crystal & symmetry & system & method & remark & result \\
\hline
Hf2Pb3S7 & I4/mmm, No. 139 & - & DFT (PBEsol) & - & harmonic mean of the directional hole effective masses 0.855 m₀ \\
Mg4CdSnS6 & P2/m & on the lattice of Mg4CdZnS6 & TASK & - & harmonic mean of the directional hole effective masses 0.611 m₀ \\
strontium hafnium sulfide & I4/mcm, No. 140 & - & MS0 & - & harmonic mean of the directional hole effective masses 0.356 m₀ \\
MoS3SeW & - & 2D slab, +1% in-plane uniaxial strain perpendicular to the shortest lattice vector & GFN1-xTB (tight binding) & doubtful & harmonic mean of the directional hole effective masses 1.273 m₀ \\
BaLa2O4 & Cmcm, No. 63 & uniaxially strained by +1.5% along [100] & vdW-DF-C09 & - & harmonic mean of the directional hole effective masses 1.742 m₀ \\
AgCdAlTe3 & Cm & +0.8% biaxial strain in the (001) plane & DFT (r2SCAN) & - & harmonic mean of the directional hole effective masses 0.650 m₀; strain energy Es 0.678 meV atom⁻¹; average in-plane normal stress (+ tensile, − compressive) 0.455 GPa \\
YGa3B4O12 & R32 & at 16 GPa & DFT (PBEsol) & doubtful & harmonic mean of the directional hole effective masses 3.949 m₀ \\
Li7NbO6 & R3, No. 146 & (11-20) biaxial strain, ε∥ = +2%, ε⊥ = 0 & DFT (LDA) & - & harmonic mean of the directional hole effective masses 1.208 m₀; strain energy Es 5.492 meV atom⁻¹; average in-plane normal stress (+ tensile, − compressive) 4.590 GPa \\
FrKNaP & P-3m1, No. 164 & - & r2SCAN+D3(BJ)+SOC & doubtful: it relaxed to a cell whose proportions differ from the given one's by over 8% & harmonic mean of the directional hole effective masses 1.419 m₀ \\
H12MnO9Te & R3, No. 146 & 3 GPa & hybrid DFT (HSE06) & doubtful & harmonic mean of the directional hole effective masses 7.936 m₀ \\
O8SrTiV2 & P-3, No. 147 & at the lattice parameters of SrGeV2O8 & DFT (PBEsol) & - & harmonic mean of the directional hole effective masses 3.779 m₀ \\
CdCl6Si & R-3, No. 148 & - & mBEEF & - & harmonic mean of the directional hole effective masses 2.283 m₀ \\
α-silver gallium oxide & - & +2.25% isotropic strain within the (0001) plane & MVS & doubtful & harmonic mean of the directional hole effective masses 1.189 m₀ \\
B3 beryllium telluride & - & - & DFT (LDA) & - & harmonic mean of the directional hole effective masses 0.278 m₀ \\
C2H8ClN5O & P-1, No. 2 & -4.5% [001] uniaxial strain, lateral dimensions fixed & HSE06+D3(BJ) & doubtful & harmonic mean of the directional hole effective masses 4.110 m₀ \\
Al2SSe2 & Cc, No. 9 & +1% [001] uniaxial strain, lateral dimensions fixed & DFT (PBEsol) & - & harmonic mean of the directional hole effective masses 0.781 m₀; strain energy Es 0.503 meV atom⁻¹; applied uniaxial stress (σ > 0 for tension) 0.762 GPa \\